Calculated properties

Compound  Symmetry  Case  Method  Remark  Result
In3AlPAs3  Pm, monoclinic  under 3 GPa pressure  MACE-MPA-0 (machine-learned potential)  -  atomic volume 26.0 Å³/atom
Ga3PSb2  Imm2, orthorhombic  -  r²SCAN  -  lattice parameter along the a axis 4.177 Å; lattice parameter b 12.52 Å; unit-cell parameter c 5.892 Å; crystallographic density D_x 5.215 g/cm3; mean nearest-neighbour distance 2.464 Å; minimum distance from Ga to its nearest neighbors 2.364 Å
TlCsIF2  Imm2, orthorhombic  -  HSE06@PBE  -  calculated minimum vertical band gap 2.881 eV
TaInN2F2  P-4m2, tetragonal  -  PBE  -  lowest ω_opt(Γ) (< 0 if imaginary) -57.32 cm-1
Ir2MnSr7O12  R32, rhombohedral  -  PBE+U  -  lattice parameter along the a axis 9.805 Å; unit-cell parameter c 11.68 Å
Mn2LiKO4  Pmm2, orthorhombic  -  PBE  doubtful: it includes the strain energy of another functional's geometry  enthalpy of formation -1.77 eV/atom
SnGe9  R3m, rhombohedral  -  PBEsol  -  lattice parameter along the a axis 4.077 Å; unit-cell parameter c 50.05 Å; crystallographic density D_x 5.340 g/cm3; mean nearest-neighbour distance 2.472 Å; minimum distance from Ge to its nearest neighbors 2.447 Å; maximum distance from Ge to its first-shell neighbors 2.642 Å
TiZrCl6  P-31m, trigonal  -  optB88-vdW  -  atomic volume 24.9 Å³/atom
ZrSc2SrO6  R32, rhombohedral  -  PBE  -  electron band mass 0.71 mₑ
WMn  Cmmm  -  r²SCAN  doubtful: it includes the strain energy of another functional's geometry  enthalpy of formation 0.22 eV/atom
In6PAs5  P3m1  -  r²SCAN  -  atomic volume 28.0 Å³/atom
Pd2SiGe  P21  -1% uniaxial strain along [010]  PBE  -  maximum distance from Pd to its first-shell neighbors 3.181 Å; mean strain normal to the load axis 0.556 %
GeSe  -  freestanding sheet, +3% equibiaxial in-plane strain  PBEsol  -  lowest ω_opt(Γ) (< 0 if imaginary) 70.35 cm-1
Al4RhNi2Co  Imma, orthorhombic  -  PET-OMat-S (machine-learned potential)  -  enthalpy of formation -0.72 eV/atom
HgCd4S5  Imm2, orthorhombic  (001) biaxial strain, ε = +3%  Stillinger-Weber (force field)  -  atomic volume 25.8 Å³/atom
MnCdSe2  P-3m1, trigonal  -  PBEsol  not the ground state  calculated band-gap energy 0.00 eV